First-principles data

According to TASK on r²SCAN+rVV10 geometries, Se-doped 2H-WS2 (P63/mmc) with 1% of S sites substituted (3.7×10²⁰ cm⁻³) (bulk layered crystal, periodic array of neutral dopants, at the undoped r2SCAN+rVV10 lattice, no spin-orbit coupling) (remark: not checked against measurements) has a conduction band velocity normalized to the undoped band's at the level one electron per dopant would reach (corrected for the dopant array's band folding) of 1.01, a spectral weight of the unfolded conduction band at the level corresponding to one electron per dopant of 100 %, a Se-projected weight of the conduction band at the EF expected for one electron per dopant of 0.4 % and a contribution of the replaced host atom to the conduction band before doping, at the Fermi level for one electron per dopant of 0.3 %.

According to LAK on r²SCAN geometries, α-Ga2O3 (R-3c) with 1.56 at.% of the Ga sublattice occupied by Sn (6.5×10^20 cm^-3) (periodic array of neutral dopants, at the undoped r2SCAN lattice, no spin-orbit coupling) (remark: not checked against measurements) has a v_doped/v_undoped (band velocity at the Fermi surface, supercell folding corrected) of 0.99, a spectral weight of the unfolded band at the Fermi surface of 97 %, a Sn-derived fraction of the band at the Fermi level EF of 3.2 % and a replaced-atom character of the undoped band at the Fermi surface of 0.9 %.

At the r2SCAN level, GaN (P63mc) with Bi on 6.25% of the N sites (2.7×10²¹ cm⁻³) (periodic array of neutral dopants, at the undoped r2SCAN lattice, no spin-orbit coupling) (remark: not checked against measurements; the doped cell is a semimetal) shows a conduction band velocity normalized to the undoped band's at the level one electron per dopant would reach (corrected for the dopant array's band folding) of 0.95, a spectral weight of the unfolded conduction band at the level corresponding to one electron per dopant of 55 %, a Bi-projected weight of the conduction band at the EF expected for one electron per dopant of 0.5 % and a contribution of the replaced host atom to the conduction band before doping, at the Fermi level for one electron per dopant of 4.1 %.

According to TASK on r²SCAN geometries, InSb (F-43m) with Cd on 6.25% of the In sites (9.0×10²⁰ cm⁻³) (periodic array of neutral dopants, at the undoped r2SCAN+rVV10 lattice, no spin-orbit coupling) (remark: not checked against measurements) has a v_doped/v_undoped (band velocity at the Fermi surface, supercell folding corrected) of 1, a spectral weight of the unfolded band at the Fermi surface of 90 %, a Cd-derived fraction of the band at the Fermi level EF of 3.0 % and a replaced-atom character of the undoped band at the Fermi surface of 1.3 %.

At the LAK on r²SCAN geometries level, Ce-doped MgZnO2 (Pmc2₁), 12.5% Ce_Mg, 2.6×10²¹ cm⁻³ (ordered alloy, periodic array of neutral dopants, at the undoped r2SCAN lattice, no spin-orbit coupling) (remark: not checked against measurements; the mass is rough, as the band is strongly mixed) shows a v_doped/v_undoped (band velocity at the Fermi surface, supercell folding corrected) of 0.83.

At the LAK on r²SCAN geometries level, Be-substituted BP (F-43m, B-site dopant fraction 6.25%, dopant concentration 2.7×10²¹ cm⁻³) (periodic array of neutral dopants, at the undoped r2SCAN lattice, no spin-orbit coupling) (remark: not checked against measurements) shows a v_doped/v_undoped (band velocity at the Fermi surface, supercell folding corrected) of 0.98, a spectral weight of the unfolded band at the Fermi surface of 80 %, a Be-derived fraction of the band at the Fermi level EF of 6.3 % and a replaced-atom character of the undoped band at the Fermi surface of 2.7 %.

At the LAK on r²SCAN+rVV10 geometries level, Sb-doped 2H-WS2 (P63/mmc) with 2.08% of S sites substituted (7.7×10²⁰ cm⁻³) (bulk layered crystal, periodic array of neutral dopants, at the undoped r2SCAN+rVV10 lattice, no spin-orbit coupling) (remark: not checked against measurements) shows a v_doped/v_undoped (band velocity at the Fermi surface, supercell folding corrected) of 0.87, a spectral weight of the unfolded band at the Fermi surface of 78 %, a Sb-derived fraction of the band at the Fermi level EF of 7.2 % and a replaced-atom character of the undoped band at the Fermi surface of 0.7 %.

According to LAK on r²SCAN geometries, AlSb (space group F-43m) doped with 5.4×10²⁰ cm⁻³ Te occupying 3.12% of the Sb sublattice (periodic array of neutral dopants, at the undoped r2SCAN+rVV10 lattice, no spin-orbit coupling) (remark: not checked against measurements) has a v_doped/v_undoped (band velocity at the Fermi surface, supercell folding corrected) of 0.97, a spectral weight of the unfolded band at the Fermi surface of 92 %, a Te-derived fraction of the band at the Fermi level EF of 4.3 % and a replaced-atom character of the undoped band at the Fermi surface of 1.8 %.

At the LAK on r²SCAN geometries level, ZnTe (space group F-43m) doped with 5.6×10²⁰ cm⁻³ Cl occupying 3.12% of the Te sublattice (periodic array of neutral dopants, at the undoped r2SCAN+rVV10 lattice, no spin-orbit coupling) (remark: not checked against measurements; its carriers are neither clearly free nor bound) shows a conduction band velocity normalized to the undoped band's at the level one electron per dopant would reach (corrected for the dopant array's band folding) of 0.97, a spectral weight of the unfolded conduction band at the level corresponding to one electron per dopant of 92 %, a Cl-projected weight of the conduction band at the EF expected for one electron per dopant of 3.2 % and a contribution of the replaced host atom to the conduction band before doping, at the Fermi level for one electron per dopant of 1.4 %.

At the HSE06 on r²SCAN geometries level, molybdenum-doped rutile GeO2 (P42/mnm), 4.17% Ge-site substitution, 1.5×10²¹ cm⁻³ (periodic array of neutral dopants, at the undoped r2SCAN lattice, no spin-orbit coupling) (remark: not checked against measurements) shows a conduction band velocity normalized to the undoped band's at the level one electron per dopant would reach (corrected for the dopant array's band folding) of 0.92, a spectral weight of the unfolded conduction band at the level corresponding to one electron per dopant of 90 %, a Mo-projected weight of the conduction band at the EF expected for one electron per dopant of 3.4 % and a contribution of the replaced host atom to the conduction band before doping, at the Fermi level for one electron per dopant of 2.4 %.

According to r2SCAN, the P-4m2 phase of InAlP2 with carbon substituted for 3.12% of its indium atoms (3.4×10²⁰ dopants per cm³) (ordered alloy, periodic array of neutral dopants, at the undoped r2SCAN lattice, site symmetry m, no spin-orbit coupling) (remark: not checked against measurements; another form is close in energy, and other methods may prefer it) has a conduction band velocity normalized to the undoped band's at the level one electron per dopant would reach (corrected for the dopant array's band folding) of 0.85, a spectral weight of the unfolded conduction band at the level corresponding to one electron per dopant of 69 %, a C-projected weight of the conduction band at the EF expected for one electron per dopant of 2.7 % and a contribution of the replaced host atom to the conduction band before doping, at the Fermi level for one electron per dopant of 1.4 %.

According to HSE06 on r²SCAN geometries, InAlP2 (space group P-4m2) with 12.5% of the In atoms replaced by Be (1.4×10²¹ cm⁻³) (ordered alloy, periodic array of neutral dopants, at the undoped r2SCAN lattice, no spin-orbit coupling) (remark: not checked against measurements) has a v_doped/v_undoped (band velocity at the Fermi surface, supercell folding corrected) of 1.02, a spectral weight of the unfolded band at the Fermi surface of 96 %, a Be-derived fraction of the band at the Fermi level EF of 1.4 % and a replaced-atom character of the undoped band at the Fermi surface of 2.2 %.

According to r2SCAN, In2O3 (Ia-3) with F on 1.04% of the O sites (4.8×10²⁰ cm⁻³) (periodic array of neutral dopants, at the undoped r2SCAN lattice, no spin-orbit coupling) (remark: not checked against measurements) has a v_doped/v_undoped (band velocity at the Fermi surface, supercell folding corrected) of 1, a spectral weight of the unfolded band at the Fermi surface of 99 %, a F-derived fraction of the band at the Fermi level EF of 0.2 % and a replaced-atom character of the undoped band at the Fermi surface of 0.4 %.

At the TASK on r²SCAN geometries level, GaN (space group P63mc) doped with 2.7×10²¹ cm⁻³ Hf (6.25% of the Ga sublattice) (periodic array of neutral dopants, at the undoped r2SCAN lattice, no spin-orbit coupling) (remark: not checked against measurements; the mass is rough, as the band is strongly mixed) shows a v_doped/v_undoped (band velocity at the Fermi surface, supercell folding corrected) of 0.88.

According to HSE06 on r²SCAN geometries, SiGe:V (F-43m, N_V = 7.3×10²⁰ cm⁻³, 3.12% of Si sites) (ordered alloy, periodic array of neutral dopants, at the undoped r2SCAN lattice, no spin-orbit coupling) (remark: not checked against measurements) has a v_doped/v_undoped (band velocity at the Fermi surface, supercell folding corrected) of 0.80, a spectral weight of the unfolded band at the Fermi surface of 81 %, a V-derived fraction of the band at the Fermi level EF of 10 % and a replaced-atom character of the undoped band at the Fermi surface of 1.3 %.

According to r2SCAN, In2O3:Se (Ia-3, [Se] = 4.8×10²⁰ cm⁻³, 1.04% of O sites) (periodic array of neutral dopants, at the undoped r2SCAN lattice, no spin-orbit coupling) (remark: not checked against measurements) has a conduction band velocity normalized to the undoped band's at the level one electron per dopant would reach (corrected for the dopant array's band folding) of 1, a spectral weight of the unfolded conduction band at the level corresponding to one electron per dopant of 98 %, a Se-projected weight of the conduction band at the EF expected for one electron per dopant of 0.7 % and a contribution of the replaced host atom to the conduction band before doping, at the Fermi level for one electron per dopant of 0.4 %.

At the HSE06 on r²SCAN geometries level, Tl-substituted GaAs (F-43m, Ga-site dopant fraction 6.25%, dopant concentration 1.4×10²¹ cm⁻³) (periodic array of neutral dopants, at the undoped r2SCAN lattice, no spin-orbit coupling) (remark: not checked against measurements) shows a conduction band velocity normalized to the undoped band's at the level one electron per dopant would reach (corrected for the dopant array's band folding) of 1, a spectral weight of the unfolded conduction band at the level corresponding to one electron per dopant of 96 %, a Tl-projected weight of the conduction band at the EF expected for one electron per dopant of 7.1 % and a contribution of the replaced host atom to the conduction band before doping, at the Fermi level for one electron per dopant of 3.9 %.

At the r2SCAN level, germanium (space group Fd-3m) substitutionally doped with magnesium to 3.4×10²⁰ atoms/cm³ (0.781 atomic percent) (periodic array of neutral dopants, at the undoped r2SCAN lattice, no spin-orbit coupling, conduction band edge taken at L) (remark: not checked against measurements; the band is ill-defined at some k-points; the mass is rough, as the band is strongly mixed) shows a v_doped/v_undoped (band velocity at the Fermi surface, supercell folding corrected) of 0.84.

At the r2SCAN level, diamond (Fd-3m) with As on 1.56% of the C sites (2.8×10²¹ cm⁻³) (periodic array of neutral dopants, at the undoped r2SCAN lattice, no spin-orbit coupling) (remark: not checked against measurements) shows a v_doped/v_undoped (band velocity at the Fermi surface, supercell folding corrected) of 0.93, a spectral weight of the unfolded band at the Fermi surface of 93 %, an As-derived fraction of the band at the Fermi level EF of 8.6 % and a replaced-atom character of the undoped band at the Fermi surface of 1.6 %.

According to TASK on r²SCAN+rVV10 geometries, HfS2(P-3m1):Cl_S 1.04%, 3.1×10²⁰ cm⁻³ (bulk layered crystal, periodic array of neutral dopants, at the undoped r2SCAN+rVV10 lattice, no spin-orbit coupling) (remark: not checked against measurements) has a v_doped/v_undoped (band velocity at the Fermi surface, supercell folding corrected) of 0.96, a spectral weight of the unfolded band at the Fermi surface of 77 %, a Cl-derived fraction of the band at the Fermi level EF of 0.3 % and a replaced-atom character of the undoped band at the Fermi surface of 0.2 %.

At the LAK on r²SCAN geometries level, Al-doped wurtzite CdS (P6₃mc) with 6.25% of the Cd sites replaced by Al (1.2×10²¹ cm⁻³) (periodic array of neutral dopants, at the undoped r2SCAN+rVV10 lattice, no spin-orbit coupling) (remark: not checked against measurements) shows a v_doped/v_undoped (band velocity at the Fermi surface, supercell folding corrected) of 0.98, a spectral weight of the unfolded band at the Fermi surface of 92 %, an Al-derived fraction of the band at the Fermi level EF of 3.1 % and a replaced-atom character of the undoped band at the Fermi surface of 3.0 %.

At the HSE06 on r²SCAN geometries level, 4H-SiC (P63mc) with Zn on 2.78% of the Si sites (1.3×10²¹ cm⁻³) (periodic array of neutral dopants, site beside 4 C (hexagonal), at the undoped r2SCAN lattice, site symmetry 3m, no spin-orbit coupling) (remark: not checked against measurements; another form is close in energy, and other methods may prefer it) shows a ratio of doped to undoped valence-band velocity, folding-corrected, at the level for one hole per dopant of 0.89, a spectral weight retained by the unfolded valence band at the level one hole per dopant would reach of 65 %, a Zn character of the VB at the one-hole-per-dopant Fermi level of 4.6 % and a percentage of valence-band character on the replaced atom in the pristine host at the Fermi energy set by one hole per dopant of 0.7 %.

According to r2SCAN, B-doped InGaZnO4 (R3m, 6.25% of In sites, 7.7×10²⁰ cm⁻³) (crystal with Ga and Zn in separate layers, periodic array of neutral dopants, at the undoped r2SCAN lattice, site symmetry 3m, no spin-orbit coupling) (remark: not checked against measurements; another form is close in energy, and other methods may prefer it) has a conduction band velocity normalized to the undoped band's at the level one electron per dopant would reach (corrected for the dopant array's band folding) of 0.97, a spectral weight of the unfolded conduction band at the level corresponding to one electron per dopant of 95 %, a B-projected weight of the conduction band at the EF expected for one electron per dopant of 0.4 % and a contribution of the replaced host atom to the conduction band before doping, at the Fermi level for one electron per dopant of 1.8 %.

According to TASK on r²SCAN geometries, ZnSe (space group F-43m) doped with 3.4×10²⁰ cm⁻³ P occupying 1.56% of the Se sublattice (periodic array of neutral dopants, at the undoped r2SCAN lattice, no spin-orbit coupling) (remark: not checked against measurements) has a v_doped/v_undoped (band velocity at the Fermi surface, supercell folding corrected) of 0.84, a spectral weight of the unfolded band at the Fermi surface of 71 %, a P-derived fraction of the band at the Fermi level EF of 10 % and a replaced-atom character of the undoped band at the Fermi surface of 1.2 %.